Calculated properties

## O interstitial near the amorphous HfO₂/amorphous In₃GaZn₂O₈ interface, 5.8 Å into the amorphous In3GaZn2O8 from interface 2, bonded to 1 O at charge +2, bonded to 1 Ga + 2 In + 1 Zn at charge -2
r²SCAN results
remark: one site in one model; shallow levels aren't counted; the defect moves or rebonds away from this site
most stable defect charge state with the Fermi energy at the amorphous In₃GaZn₂O₈ valence-band edge: 0.00 e
stable charge state with the Fermi level at the conduction band minimum of a-In₃GaZn₂O₈: -2 e